First-principles data

Crystal & Symmetry & Case & Functional & Strain energy at 21% shear strain [meV atom⁻¹] & Strain energy at 24.5% shear strain [meV atom⁻¹] & Strain energy at 28% shear strain [meV atom⁻¹] & Strain energy at 31.5% shear strain [meV atom⁻¹] & Strain energy at 35% shear strain [meV atom⁻¹] & Strain energy at 38.5% shear strain [meV atom⁻¹] \\
\hline
silicon (Si) & Fd-3m & ordered alloy with tin at a site fraction x = 1/32 on the silicon sublattice, neutral Si31Sn supercell, space group I-43m, (111)[11-2] shear, all other stress components relaxed & DFT (r2SCAN) & 129.6 & 166.3 & 205.3 & 245.8 & 286.1 & 325.9 \\